DFT results

When Pt3TeSe5 (space group P31m) (-3% uniaxial strain along [11-20]) is calculated with rev-vdW-DF2, the volume is 21.3 Å³/atom.

When monoclinic ordered Zr0.5Ti0.5S2 (space group #11) is calculated with DFT (PBE), the calculated band gap is 0.49 eV.

When HfSnO4 (space group Pmma) (-1.5% biaxial strain in the (100) plane) is calculated with DFT (r2SCAN), the electron effective mass is 0.75 m_e.

We ran PET-OMat-S (machine-learned potential) on monoclinic Ru2Ni2SiGe3 (space group #6) and found that its volume is 14.0 Å³/atom.

We ran DFT (PBE) on orthorhombic W2MoO9 (space group #65) (P = 2.5 GPa) and found that its volume is 15.1 Å³/atom.

We ran DFT (PBEsol) on WZ gallium monoarsenide (+1.5% biaxial (0001) strain at constant perpendicular cell length) and found that its energy relative to the unstrained cell is 5.409 meV/atom and its mean in-plane stress, positive in tension is 2.472 GPa.

We ran r2SCAN+rVV10 on rhombohedral ordered Ge0.125Si0.875 (space group #146) and found that its density of states within about 0.2 eV of the Fermi level is 0.065 states/eV per atom.

When rhombohedral ordered CdS0.8Te0.2 (space group #160) ([0001] axis strained uniaxially by +0.75%) is calculated with Stillinger-Weber (force field), the energy relative to the unstrained cell is 0.442 meV/atom and the uniaxial stress, positive in tension is 0.714 GPa.